Calculated properties

non-crystalline InGaZnO4, Zn atom (bonded to 3 O and 1 H; to 4 O without the defect; 1.65 Å from the defect) at an O vacancy holding one H (charge -1; as H on metal; the missing O was bonded to 3 In and 1 Zn; nearest metals Zn at 1.6 Å, In at 2.0 Å, In at 2.3 Å, In at 2.5 Å and Ga at 3.6 Å) | LAK on r²SCAN geometries (remark: such values missed their lab check; a learned potential made the glass; metals trap two of the electrons, and in HSE06 such forms are almost never as stable as charge +1) | ⁶⁷Zn quadrupole coupling constant (C_Q) 11.5 MHz
amorphous 1:1:4 indium-gallium-zinc oxide, Zn atom (bonded to 4 O; 2.32 Å from the defect) at interstitial H (charge +1; as a hydroxyl; nearest metals Zn at 2.3 Å, Zn at 2.4 Å, Zn at 2.4 Å, Zn at 2.6 Å and Zn at 2.7 Å) | LAK on r²SCAN geometries (remark: such values missed their lab check; a learned potential made the glass; includes a lasting rearrangement of the glass) | ⁶⁷Zn quadrupole coupling constant (C_Q) -14.0 MHz
amorphous 1:1:2 indium-gallium-zinc oxide, Zn atom (with a share of the trapped electrons; neighbours O at 2.01, 2.15 and 2.22 Å; nearest metal Ga at 2.45 Å; 1.81 Å from the defect) at an O vacancy (charge 0; the missing O was bonded to 1 In, 1 Ga and 2 Zn; nearest metals Zn at 1.8 Å, Ga at 2.1 Å, In at 2.5 Å, Zn at 2.6 Å and Zn at 2.9 Å) | LAK on r²SCAN geometries (remark: such values missed their lab check; a learned potential made the glass) | ⁶⁷Zn quadrupole coupling constant (C_Q) 40.1 MHz | EFG asymmetry parameter η 0.30
amorphous In-Zn oxide (In:Zn = 1:3), Zn atom (bonded to 3 O; to 4 O without the defect; 1.81 Å from the defect) at an O vacancy (charge 0; the missing O was bonded to 1 In and 3 Zn; nearest metals Zn at 1.8 Å, Zn at 1.8 Å, Zn at 1.8 Å, In at 2.2 Å and Zn at 3.1 Å) | LAK on r²SCAN geometries (remark: such values missed their lab check; a learned potential made the glass; includes a lasting rearrangement of the glass) | ⁶⁷Zn quadrupole coupling constant (C_Q) 16.6 MHz
amorphous 5:1:6 indium-gallium-zinc oxide, Zn atom (bonded to 4 O; to 5 O without the defect; 3.86 Å from the defect) at interstitial H (charge -1; as H on metal; nearest metals Zn at 1.7 Å, Zn at 1.7 Å, Zn at 1.8 Å, In at 2.9 Å and Zn at 3.3 Å) | HSE06 on r²SCAN geometries (remark: such values missed their lab check; a learned potential made the glass; usually not the lowest form at this charge; includes a lasting rearrangement of the glass) | ⁶⁷Zn quadrupole coupling constant (C_Q) -17.1 MHz
amorphous 1:3:2 indium-gallium-zinc oxide, Zn atom (bonded to 4 O; 3.48 Å from the defect) at an O vacancy (charge 0; the missing O was bonded to 3 In and 1 Ga; nearest metals Ga at 1.7 Å, In at 2.2 Å, In at 2.5 Å, In at 2.6 Å and Zn at 3.1 Å) | HSE06 on r²SCAN geometries (remark: such values missed their lab check; a learned potential made the glass) | ⁶⁷Zn quadrupole coupling constant (C_Q) 28.3 MHz
amorphous In-Zn mixed oxide with a molar In-to-Zn ratio of 1:5, Zn atom (bonded to 4 O at 1.92 to 2.13 Å) (the higher in coupling of 2 such), melt-quench model no. 2, without defects | LAK on r²SCAN geometries (remark: such values missed their lab check; a learned potential made the glass) | ⁶⁷Zn quadrupole coupling constant (C_Q) 29.2 MHz
amorphous In-Ga-Zn oxide (In:Ga:Zn = 4:2:3), Zn atom (bonded to 4 O; 2.90 Å from the defect) at interstitial H (charge -1; as H on metal; nearest metals In at 1.7 Å, In at 2.1 Å, Zn at 2.9 Å, Ga at 3.0 Å and In at 3.1 Å) | LAK on r²SCAN geometries (remark: such values missed their lab check; a learned potential made the glass; usually not the lowest form at this charge) | ⁶⁷Zn quadrupole coupling constant (C_Q) 32.7 MHz